Calculated properties

Q: What does DFT (LDA) give for monoclinic Sn3Ge5Te8 in Cm (remark: doubtful: it includes the strain energy of another functional's geometry)?
A: The mixing energy relative to SnTe and GeTe in the Pnma structure is 46.26 meV per atom.

Q: What does BEEF-vdW give for the (10-10) surface of D019 Ti3Sn in P63/mmc (10.1 Å film) (remark: doubtful: it includes the strain energy of another functional's geometry)?
A: The surface energy per unit area is 1.59 J/m².

Task: estimate the DFT (r2SCAN) result for triclinic Sc2W2C3 in P-1.
Answer: density of states N(E) averaged over approximately EF ± 0.4 eV 0.329 states/eV per atom

Task: estimate the PET-MAD-S 1.6 (machine-learned potential) result for monoclinic Zn3CdGe2Pb2As8 in C2.
Answer: E_form -0.15 eV per atom

Q: What does BLYP give for a (110) slab of tetragonal Sc2NbZn in P4/mmm (thickness t = 6.5 Å) (remark: doubtful: it includes the strain energy of another functional's geometry)?
A: The surface energy per unit area is 1.07 J/m².

Task: estimate the DFT (PBEsol) result for Ag substituting for Rh in YbRh2 in Fd-3m (1 in 16).
Answer: cell length a 7.433 Å, mean dopant–neighbour distance over the 6 closest atoms 2.675 Å and ΔV_atom/V_atom 1.017 %

Q: What does DFT (r2SCAN) give for the (100) surface of Li2WO4-IV in C2/c (9.8 Å film)?
A: The electron affinity is 1.81 eV.

Task: estimate the HISS result for the Cd_Ta defect in cubic Ta3Sn in Pm-3n (substitution level 1/24).
Answer: density of states N(E) averaged over approximately EF ± 0.4 eV 0.545 states/eV per atom

Q: What does PET-OMat-S (machine-learned potential) give for trigonal La6TiNbBi10 in P-31m?
A: The incompressibility is 53 GPa.

Task: estimate the DFT (LDA) result for a (100) slab of tetragonal YNiP2 in I-4m2 (thickness t = 3.8 Å).
Answer: electron work function 4.23 eV

Task: estimate the DFT (PBEsol) result for Nb4Mo5 in I4/mmm.
Answer: density of states N(E) averaged over approximately EF ± 0.4 eV 0.634 states/eV per atom

Task: estimate the r2SCAN+rVV10 result for the (001) surface of Ti8In in I4/mmm (5.9 Å film).
Answer: electron work function 3.89 eV

Q: What does DFT (r2SCAN) give for the neutral Ta_Nb defect (site 1 of 5) in monoclinic TaNb5V2C4 in Pm (supercell size: 24 atoms)?
A: The mean outward displacement of first-shell atoms from the defect site is -0.007 Å and the maximum atomic displacement in the host lattice is 0.013 Å.

Q: What does rev-vdW-DF2 give for rhombohedral Hf3ZrS8 in R-3m?
A: The volume per atom is 22.7 Å³/atom.

Task: estimate the DFT (r2SCAN) result for the neutral V_Zr defect (site 1 of 3) in monoclinic HfZr3Ta2N6 in Cm (supercell size: 36 atoms, reference: pure elements).
Answer: defect formation energy 2.29 eV

Task: estimate the TM result for the B_O defect in CaC2-type barium dioxide (substitution level 1/16) (remark: doubtful: the moment doesn't fit the electron count, so bands are partly filled on this k-mesh).
Answer: total spin moment ms of the cell 0.779 μ_B and maximum atom-resolved spin moment 0.143 μ_B

Task: estimate the DFT (LDA) result for SrAg2Bi2 in P4/nmm.
Answer: density of states N(E) averaged over approximately EF ± 0.2 eV 0.277 states/eV per atom

Task: estimate the PET-OMat-S (machine-learned potential) result for rhombohedral RbCrSe2 in R-3m.
Answer: lowest Γ-point phonon frequency excluding acoustic modes (imaginary reported as negative) 69.26 1/cm

Task: estimate the DFT (PBEsol) result for a (11-20) slab of rhombohedral CsLaTe2 in R-3m (thickness t = 7.0 Å).
Answer: ionisation energy 3.93 eV

Q: What does DFT (r2SCAN) give for Ta substituting for Nb in Zr5NbCN5 in P4/mmm (1 in 4)?
A: The ΔE_sub is 0.28 eV.

Task: estimate the PET-OMAD-S (machine-learned potential) result for a neutral Sn-on-Nb antisite (site 1 of 2) in Nb4ZnSnC2 in P-6m2 (32-atom cell, from the pure elements).
Answer: defect formation energy 3.99 eV

Q: What does DFT (r2SCAN) give for a (100) slab of orthorhombic K3H2F in Immm (thickness t = 3.9 Å)?
A: The electron affinity is 0.33 eV.

Task: estimate the hybrid DFT (HSE06) result for orthorhombic Rb4IBr3F4 in Amm2.
Answer: theoretical density 3.801 g cm⁻³, mean NN distance 2.578 Å, cell length a 5.802 Å, lattice parameter b 5.815 Å, c-axis lattice parameter 20.31 Å and mean separation ⟨d⟩ between iodine and its 2 closest neighbors 2.460 Å

Q: What does DFT (r2SCAN) give for a (110) slab of tetragonal Mg3Ir2Ag in P4/mmm (thickness t = 9.0 Å)?
A: The surface energy per unit area is 1.57 J/m².

Q: What does hybrid DFT (HSE06) give for the (100) surface of BeZn3Se4 in I-42m (5.5 Å film)?
A: The surface energy per unit area is 1.09 J/m².

Task: estimate the DFT (r2SCAN) result for the neutral V_Mn defect in a sheet of Ca2MnI6 (supercell size: 36 atoms).
Answer: calculated largest Eg near the Fermi energy 2.741 eV and calculated energy separation between the highest filled and lowest empty states 0.000 eV

Q: What does DFT (LDA) give for a (010) slab of monoclinic SnGe2SeTe2 in Cm (thickness t = 4.2 Å)?
A: The ionisation energy is 4.80 eV.

Q: What does hybrid DFT (HSE06) give for the (11-20) surface of BaMnPtO6 in P312 (7.7 Å film)?
A: The net magnetization is 0.19 Bohr magnetons per atom.

Q: What does DFT (PBEsol) give for the Sr_U defect in orthorhombic UWB4 in Cmmm (substitution level 1/4)?
A: The density of states N(E) averaged over approximately EF ± 0.4 eV is 0.710 states/eV per atom and the spin polarisation near the Fermi level is 21.55 %.

Task: estimate the PBEsol+DMFT result for a (0001)-oriented slab of dicobalt triselenide (~10 Å thick, outermost Co replaced by Fe).
Answer: long-time d-shell moment in the paramagnet (maximum over sites) 1.059 μ_B, largest instantaneous d-shell magnetic moment 1.900 μ_B and quasiparticle mass renormalization 1.932

Task: estimate the rigid-ion Morse (force field) result for a (10-11) slab of ilmenite-type zinc metatitanate in R-3 (thickness t = 12.5 Å).
Answer: surface energy per unit area 1.66 J/m²

Task: estimate the optPBE-vdW result for the neutral Cu_Si defect in orthorhombic Cu6InSi in Pmm2 (supercell size: 32 atoms).
Answer: density of states N(E) averaged over approximately EF ± 0.4 eV 0.294 states/eV per atom